{"compound": "orthorhombic ordered Sr₀.₅Ca₁.₅AsH", "space_group": "Fmmm", "method": "DFT (PBEsol)", "mixing enthalpy with respect to P4/mmm Sr₂AsH and P4/mmm Ca₂AsH [meV per atom]": 15.01}